YPt2Si (space group Pnma), r2SCAN structure, axes c < b < a | HSE06 + Boltzmann transport with a constant mean free path (remark: the same calculation in r2SCAN missed its lab check) | weak-field ordinary Hall coefficient at 295 K with the magnetic field along the a axis: -4.73 ×10⁻¹⁰ m³/C | ordinary R_H at 295 K (H ∥ b, low-field limit, negative if electron-like): -8.80 ×10⁻¹⁰ m³/C | ordinary Hall resistivity per unit field ρ_H/B at 295 K for weak B along c (negative for electron-like conduction): -6.32 ×10⁻¹⁰ m³/C | ordinary ⟨R_H⟩ (295 K, B → 0, orientation average): -6.62 ×10⁻¹⁰ m³/C
CaIr2Ge2 (space group I4/mmm), r2SCAN structure | r2SCAN with spin–orbit coupling + Boltzmann transport with a constant mean free path (remark: the same calculation in r2SCAN missed its lab check) | weak-field ordinary Hall coefficient at 295 K with the magnetic field along the a axis: 2.63 ×10⁻¹⁰ m³/C | ordinary Hall resistivity per unit field ρ_H/B at 295 K for weak B along c (negative for electron-like conduction): -3.51 ×10⁻¹⁰ m³/C | ordinary ⟨R_H⟩ (295 K, B → 0, orientation average): 0.584 ×10⁻¹⁰ m³/C
CrB-type NbB (space group Cmcm), r2SCAN structure, axes c < a < b | r2SCAN + Boltzmann transport with a constant relaxation time (remark: this method missed its lab check on Hall coefficients for a constant mean free path) | weak-field ordinary Hall coefficient at 295 K with the magnetic field along the a axis: -4.76 ×10⁻¹⁰ m³/C | ordinary R_H at 295 K (H ∥ b, low-field limit, negative if electron-like): -4.21 ×10⁻¹⁰ m³/C | ordinary Hall resistivity per unit field ρ_H/B at 295 K for weak B along c (negative for electron-like conduction): -8.71 ×10⁻¹⁰ m³/C | ordinary ⟨R_H⟩ (295 K, B → 0, orientation average): -5.89 ×10⁻¹⁰ m³/C
TiP-type HfP (space group P63/mmc), r2SCAN structure | LAK + Boltzmann transport with a constant mean free path (remark: the same calculation in r2SCAN missed its lab check) | weak-field ordinary Hall coefficient at 295 K with the magnetic field along the a axis: -13.9 ×10⁻¹⁰ m³/C | ordinary Hall resistivity per unit field ρ_H/B at 295 K for weak B along c (negative for electron-like conduction): -5.30 ×10⁻¹⁰ m³/C | ordinary ⟨R_H⟩ (295 K, B → 0, orientation average): -11.0 ×10⁻¹⁰ m³/C
Sc3TlB (space group Pm-3m, #221), relaxed using the r2SCAN functional | r2SCAN with spin–orbit coupling + Boltzmann transport with a constant mean free path (remark: the same calculation in r2SCAN missed its lab check) | ordinary Hall effect (OHE) coefficient at 295 K (weak field, negative for electrons): 5.49 ×10⁻¹⁰ m³/C
HfAu3 (space group Pmmn, #59), at the r2SCAN equilibrium geometry, lattice constants ordered a < c < b | r2SCAN + Boltzmann transport with a constant relaxation time (remark: this method missed its lab check on Hall coefficients for a constant mean free path; a component's sign depends on the scattering that is assumed; so anisotropic that a polycrystal's value can lie far from the mean) | weak-field ordinary Hall coefficient at 295 K with the magnetic field along the a axis: -3.77 ×10⁻¹⁰ m³/C | ordinary R_H at 295 K (H ∥ b, low-field limit, negative if electron-like): -1.24 ×10⁻¹⁰ m³/C | ordinary Hall resistivity per unit field ρ_H/B at 295 K for weak B along c (negative for electron-like conduction): -1.31 ×10⁻¹⁰ m³/C | ordinary ⟨R_H⟩ (295 K, B → 0, orientation average): -2.11 ×10⁻¹⁰ m³/C
BaGe (space group Cmcm, #63), with b the longest axis and c the shortest | RPBE + Boltzmann transport with electron-phonon scattering (remark: the same calculation in r2SCAN missed its lab check on Hall coefficients for a constant mean free path; so anisotropic that a polycrystal's value can lie far from the mean) | weak-field ordinary Hall coefficient at 295 K with the magnetic field along the a axis: -21.1 ×10⁻¹⁰ m³/C | ordinary R_H at 295 K (H ∥ b, low-field limit, negative if electron-like): -9.90 ×10⁻¹⁰ m³/C | ordinary Hall resistivity per unit field ρ_H/B at 295 K for weak B along c (negative for electron-like conduction): -42.5 ×10⁻¹⁰ m³/C | ordinary ⟨R_H⟩ (295 K, B → 0, orientation average): -24.5 ×10⁻¹⁰ m³/C | Hall mobility μ_H limited by electron-phonon scattering (T = 295 K, from orientationally averaged quantities): 41 cm²/Vs
LaCu2Ge2 (space group I4/mmm, #139), relaxed using the r2SCAN functional | HSE06 + Boltzmann transport with a constant mean free path (remark: the same calculation in r2SCAN missed its lab check) | weak-field ordinary Hall coefficient at 295 K with the magnetic field along the a axis: 4.63 ×10⁻¹⁰ m³/C | ordinary Hall resistivity per unit field ρ_H/B at 295 K for weak B along c (negative for electron-like conduction): 1.56 ×10⁻¹⁰ m³/C | ordinary ⟨R_H⟩ (295 K, B → 0, orientation average): 3.60 ×10⁻¹⁰ m³/C
chalcopyrite TlCuSe2, relaxed using the r2SCAN functional | HSE06 + Boltzmann transport with a constant relaxation time (remark: the same calculation in r2SCAN missed its lab check on Hall coefficients for a constant mean free path; its Fermi surface is small, so slight doping could change this greatly; it has a gap, or nearly one, in some functional, so may be no metal) | weak-field ordinary Hall coefficient at 295 K with the magnetic field along the a axis: -27500 ×10⁻¹⁰ m³/C | ordinary Hall resistivity per unit field ρ_H/B at 295 K for weak B along c (negative for electron-like conduction): -30900 ×10⁻¹⁰ m³/C | ordinary ⟨R_H⟩ (295 K, B → 0, orientation average): -28600 ×10⁻¹⁰ m³/C
IrTe2 (space group C2, #5), r2SCAN-relaxed structure, b < a < c | PBEsol + Boltzmann transport with a constant mean free path (remark: the same calculation in r2SCAN missed its lab check; without dispersion, so weakly bound layers or chains may lie too far apart; the mean Hall coefficient's sign depends on the scattering that is assumed; so anisotropic that a polycrystal's value can lie far from the mean) | ordinary ⟨R_H⟩ (295 K, B → 0, orientation average): 4.99 ×10⁻¹⁰ m³/C
YRhGa (space group Pnma, #62), r2SCAN-relaxed structure, b < a < c | HSE06 + Boltzmann transport with a constant relaxation time (remark: the same calculation in r2SCAN missed its lab check on Hall coefficients for a constant mean free path; so anisotropic that a polycrystal's value can lie far from the mean) | weak-field ordinary Hall coefficient at 295 K with the magnetic field along the a axis: 4.76 ×10⁻¹⁰ m³/C | ordinary R_H at 295 K (H ∥ b, low-field limit, negative if electron-like): -9.83 ×10⁻¹⁰ m³/C | ordinary Hall resistivity per unit field ρ_H/B at 295 K for weak B along c (negative for electron-like conduction): 3.33 ×10⁻¹⁰ m³/C | ordinary ⟨R_H⟩ (295 K, B → 0, orientation average): -0.577 ×10⁻¹⁰ m³/C
cubic Laves phase ZrMo2, relaxed using the r2SCAN functional | r2SCAN + Boltzmann transport with a constant relaxation time (remark: this method missed its lab check on Hall coefficients for a constant mean free path) | ordinary Hall effect (OHE) coefficient at 295 K (weak field, negative for electrons): 1.15 ×10⁻¹⁰ m³/C
YMgAg (space group P-62m, #189), relaxed using the r2SCAN functional | HSE06 + Boltzmann transport with a constant relaxation time (remark: the same calculation in r2SCAN missed its lab check on Hall coefficients for a constant mean free path; so anisotropic that a polycrystal's value can lie far from the mean) | weak-field ordinary Hall coefficient at 295 K with the magnetic field along the a axis: 3.47 ×10⁻¹⁰ m³/C | ordinary Hall resistivity per unit field ρ_H/B at 295 K for weak B along c (negative for electron-like conduction): 5.74 ×10⁻¹⁰ m³/C | ordinary ⟨R_H⟩ (295 K, B → 0, orientation average): 4.23 ×10⁻¹⁰ m³/C
full-Heusler ScPd2Sn, relaxed using the r2SCAN functional | r2SCAN + Boltzmann transport with a constant relaxation time (remark: this method missed its lab check on Hall coefficients for a constant mean free path) | ordinary Hall effect (OHE) coefficient at 295 K (weak field, negative for electrons): 3.63 ×10⁻¹⁰ m³/C
ZrGeTe (space group P4/nmm, #129), relaxed using the r2SCAN functional | PBEsol + Boltzmann transport with a constant relaxation time (remark: the same calculation in r2SCAN missed its lab check on Hall coefficients for a constant mean free path; so anisotropic that a polycrystal's value can lie far from the mean) | weak-field ordinary Hall coefficient at 295 K with the magnetic field along the a axis: -9.45 ×10⁻¹⁰ m³/C | ordinary Hall resistivity per unit field ρ_H/B at 295 K for weak B along c (negative for electron-like conduction): 3.14 ×10⁻¹⁰ m³/C | ordinary ⟨R_H⟩ (295 K, B → 0, orientation average): -5.25 ×10⁻¹⁰ m³/C
monoclinic CoGe, r2SCAN-relaxed structure, b < c < a | LAK + Boltzmann transport with a constant mean free path (remark: the same calculation in r2SCAN missed its lab check; so anisotropic that a polycrystal's value can lie far from the mean) | ordinary ⟨R_H⟩ (295 K, B → 0, orientation average): 0.430 ×10⁻¹⁰ m³/C
LuRu2Si2 (space group I4/mmm, #139), relaxed using the r2SCAN functional | LAK + Boltzmann transport with a constant relaxation time (remark: the same calculation in r2SCAN missed its lab check on Hall coefficients for a constant mean free path) | weak-field ordinary Hall coefficient at 295 K with the magnetic field along the a axis: 1.95 ×10⁻¹⁰ m³/C | ordinary Hall resistivity per unit field ρ_H/B at 295 K for weak B along c (negative for electron-like conduction): 1.14 ×10⁻¹⁰ m³/C | ordinary ⟨R_H⟩ (295 K, B → 0, orientation average): 1.68 ×10⁻¹⁰ m³/C
HfRhGe (space group P-62m, #189), relaxed using the r2SCAN functional | PBEsol + Boltzmann transport with a constant relaxation time (remark: the same calculation in r2SCAN missed its lab check on Hall coefficients for a constant mean free path) | weak-field ordinary Hall coefficient at 295 K with the magnetic field along the a axis: 2.00 ×10⁻¹⁰ m³/C | ordinary Hall resistivity per unit field ρ_H/B at 295 K for weak B along c (negative for electron-like conduction): 4.68 ×10⁻¹⁰ m³/C | ordinary ⟨R_H⟩ (295 K, B → 0, orientation average): 2.89 ×10⁻¹⁰ m³/C
L12 Pt3Ag | RPBE + Boltzmann transport with electron-phonon scattering (remark: the same calculation in r2SCAN missed its lab check on Hall coefficients for a constant mean free path) | ordinary Hall effect (OHE) coefficient at 295 K (weak field, negative for electrons): -1.77 ×10⁻¹⁰ m³/C | μ_Hall (T = 295 K, e-ph scattering only): 18 cm²/Vs
low-temperature LaIr2Si2, relaxed using the r2SCAN functional | r2SCAN + Boltzmann transport with a constant relaxation time (remark: this method missed its lab check on Hall coefficients for a constant mean free path; so anisotropic that a polycrystal's value can lie far from the mean) | weak-field ordinary Hall coefficient at 295 K with the magnetic field along the a axis: 4.86 ×10⁻¹⁰ m³/C | ordinary Hall resistivity per unit field ρ_H/B at 295 K for weak B along c (negative for electron-like conduction): 3.55 ×10⁻¹⁰ m³/C | ordinary ⟨R_H⟩ (295 K, B → 0, orientation average): 4.43 ×10⁻¹⁰ m³/C
D022 HfGa3 (space group I4/mmm), r2SCAN structure | r2SCAN + Boltzmann transport with a constant mean free path (remark: this method missed its lab check; the mean Hall coefficient's sign depends on the scattering that is assumed) | weak-field ordinary Hall coefficient at 295 K with the magnetic field along the a axis: 2.30 ×10⁻¹⁰ m³/C | ordinary Hall resistivity per unit field ρ_H/B at 295 K for weak B along c (negative for electron-like conduction): 2.43 ×10⁻¹⁰ m³/C | ordinary ⟨R_H⟩ (295 K, B → 0, orientation average): 2.34 ×10⁻¹⁰ m³/C
Nb7P4 (space group C2/m, #12), r2SCAN-relaxed structure, b < c < a | PBEsol + Boltzmann transport with a constant relaxation time (remark: the same calculation in r2SCAN missed its lab check on Hall coefficients for a constant mean free path) | ordinary ⟨R_H⟩ (295 K, B → 0, orientation average): -5.05 ×10⁻¹⁰ m³/C
AlB2-type NbB2 (space group P6/mmm, #191), relaxed using the r2SCAN functional | r2SCAN + Boltzmann transport with a constant mean free path (remark: this method missed its lab check) | weak-field ordinary Hall coefficient at 295 K with the magnetic field along the a axis: -1.43 ×10⁻¹⁰ m³/C | ordinary Hall resistivity per unit field ρ_H/B at 295 K for weak B along c (negative for electron-like conduction): -0.747 ×10⁻¹⁰ m³/C | ordinary ⟨R_H⟩ (295 K, B → 0, orientation average): -1.21 ×10⁻¹⁰ m³/C
beta-NbPd3, at the r2SCAN equilibrium geometry, lattice constants ordered c < a < b | r2SCAN + Boltzmann transport with a constant relaxation time (remark: this method missed its lab check on Hall coefficients for a constant mean free path; a component's sign depends on the scattering that is assumed; so anisotropic that a polycrystal's value can lie far from the mean) | weak-field ordinary Hall coefficient at 295 K with the magnetic field along the a axis: 9.20 ×10⁻¹⁰ m³/C | ordinary R_H at 295 K (H ∥ b, low-field limit, negative if electron-like): 2.48 ×10⁻¹⁰ m³/C | ordinary Hall resistivity per unit field ρ_H/B at 295 K for weak B along c (negative for electron-like conduction): 6.46 ×10⁻¹⁰ m³/C | ordinary ⟨R_H⟩ (295 K, B → 0, orientation average): 6.05 ×10⁻¹⁰ m³/C
LaRu2Si2 (space group I4/mmm, #139), relaxed using the r2SCAN functional | HSE06 + Boltzmann transport with a constant mean free path (remark: the same calculation in r2SCAN missed its lab check; so anisotropic that a polycrystal's value can lie far from the mean) | weak-field ordinary Hall coefficient at 295 K with the magnetic field along the a axis: 2.71 ×10⁻¹⁰ m³/C | ordinary Hall resistivity per unit field ρ_H/B at 295 K for weak B along c (negative for electron-like conduction): 2.52 ×10⁻¹⁰ m³/C | ordinary ⟨R_H⟩ (295 K, B → 0, orientation average): 2.65 ×10⁻¹⁰ m³/C
ScRu3C (space group Pm-3m, #221), relaxed using the r2SCAN functional | HSE06 + Boltzmann transport with a constant mean free path (remark: the same calculation in r2SCAN missed its lab check) | ordinary Hall effect (OHE) coefficient at 295 K (weak field, negative for electrons): 1.48 ×10⁻¹⁰ m³/C
YNiAl4 (space group Cmcm, #63), at the r2SCAN equilibrium geometry, lattice constants ordered a < c < b | PBEsol + Boltzmann transport with a constant relaxation time (remark: the same calculation in r2SCAN missed its lab check on Hall coefficients for a constant mean free path; so anisotropic that a polycrystal's value can lie far from the mean) | weak-field ordinary Hall coefficient at 295 K with the magnetic field along the a axis: 3.36 ×10⁻¹⁰ m³/C | ordinary R_H at 295 K (H ∥ b, low-field limit, negative if electron-like): 0.432 ×10⁻¹⁰ m³/C | ordinary Hall resistivity per unit field ρ_H/B at 295 K for weak B along c (negative for electron-like conduction): 1.12 ×10⁻¹⁰ m³/C | ordinary ⟨R_H⟩ (295 K, B → 0, orientation average): 1.64 ×10⁻¹⁰ m³/C
half-Heusler MgPtSb (space group F-43m, #216) | PBEsol + Boltzmann transport with electron-phonon scattering (remark: the same calculation in r2SCAN missed its lab check on Hall coefficients for a constant mean free path) | ordinary Hall effect (OHE) coefficient at 295 K (weak field, negative for electrons): 1.88 ×10⁻¹⁰ m³/C | μ_Hall (T = 295 K, e-ph scattering only): 16 cm²/Vs
Lu3Os (space group Pnma, #62), at the r2SCAN equilibrium geometry, lattice constants ordered c < a < b | LAK + Boltzmann transport with a constant relaxation time (remark: the same calculation in r2SCAN missed its lab check on Hall coefficients for a constant mean free path) | weak-field ordinary Hall coefficient at 295 K with the magnetic field along the a axis: -4.88 ×10⁻¹⁰ m³/C | ordinary R_H at 295 K (H ∥ b, low-field limit, negative if electron-like): -12.1 ×10⁻¹⁰ m³/C | ordinary Hall resistivity per unit field ρ_H/B at 295 K for weak B along c (negative for electron-like conduction): -4.42 ×10⁻¹⁰ m³/C | ordinary ⟨R_H⟩ (295 K, B → 0, orientation average): -7.14 ×10⁻¹⁰ m³/C
WNiP (space group P-62m), r2SCAN structure | HSE06 + Boltzmann transport with a constant mean free path (remark: the same calculation in r2SCAN missed its lab check) | weak-field ordinary Hall coefficient at 295 K with the magnetic field along the a axis: -4.72 ×10⁻¹⁰ m³/C | ordinary Hall resistivity per unit field ρ_H/B at 295 K for weak B along c (negative for electron-like conduction): -3.52 ×10⁻¹⁰ m³/C | ordinary ⟨R_H⟩ (295 K, B → 0, orientation average): -4.32 ×10⁻¹⁰ m³/C
rhombohedral B13C2, relaxed using the r2SCAN functional | LAK + Boltzmann transport with a constant relaxation time (remark: the same calculation in r2SCAN missed its lab check on Hall coefficients for a constant mean free path) | weak-field ordinary Hall coefficient at 295 K with the magnetic field along the a axis: 0.884 ×10⁻¹⁰ m³/C | ordinary Hall resistivity per unit field ρ_H/B at 295 K for weak B along c (negative for electron-like conduction): 0.401 ×10⁻¹⁰ m³/C | ordinary ⟨R_H⟩ (295 K, B → 0, orientation average): 0.723 ×10⁻¹⁰ m³/C
m-TaS3, r2SCAN-relaxed structure, b < a < c | PBEsol + Boltzmann transport with a constant mean free path (remark: the same calculation in r2SCAN missed its lab check; without dispersion, so weakly bound layers or chains may lie too far apart; a component's sign depends on the scattering that is assumed; so anisotropic that a polycrystal's value can lie far from the mean; numerically unsure, as it hardly conducts in one direction) | ordinary ⟨R_H⟩ (295 K, B → 0, orientation average): -69.4 ×10⁻¹⁰ m³/C